{"formula": "monoclinic ordered Sc0.5Al0.5N", "sg": "Cm, monoclinic", "xc": "PW91", "mean electron effective mass [electron masses]": 1.03}
{"formula": "trigonal ordered Mg0.25Hg0.5Zn0.25S", "sg": "P3m1, trigonal", "xc": "PBE+D3", "hole mass (harmonic mean over directions) [m_e]": 0.331}
{"formula": "Hf3Zr2B4N", "sg": "R3m", "xc": "SevenNet-l3i5 (machine-learned potential)", "shear modulus (Hill average) [GPa]": 92.82, "Young's modulus (Hill average) [GPa]": 240.2, "elastic constant C11 [GPa]": 305.6, "elastic constant C12 [GPa]": 128.4, "elastic constant C13 [GPa]": 150.0, "elastic constant C33 [GPa]": 281.1}
{"formula": "cubic ScNi3", "sg": "Pm-3m, cubic", "xc": "PBEsol", "density of states within about 0.2 eV of the Fermi level [states/eV per atom]": 0.964, "mean Fermi velocity [10⁵ m/s]": 2.159, "spin polarisation near the Fermi level [%]": -42.68, "shear modulus (Hill average) [GPa]": 79.10, "Young's modulus (Hill average) [GPa]": 204.6, "elastic constant C11 [GPa]": 238.9}